DFT results

InGaZnO4 quenched into the amorphous state at 3 K ps⁻¹, In atom (neighbours O at 2.06, 2.11, 2.21, 2.30, 2.33 and 2.34 Å; nearest metal Ga at 3.10 Å; 2.89 Å from the defect) at interstitial H (charge 0; as H on metal; nearest metals Zn at 1.7 Å, Ga at 2.1 Å, Ga at 2.6 Å, In at 2.9 Å and In at 3.3 Å)
functional: LAK on r2SCAN geometries
remark: a learned potential made the glass; the structure isn't a minimum in HSE06; the isotropic part lacks core polarization; this form is never the stable one in HSE06
¹¹⁵In isotropic hyperfine coupling constant: -58.0 MHz
¹¹⁵In A-tensor principal value (smallest by absolute value): -56.9 MHz
intermediate-magnitude principal value of the ¹¹⁵In hyperfine tensor: -57.7 MHz
largest-magnitude principal value of the ¹¹⁵In hyperfine tensor: -59.3 MHz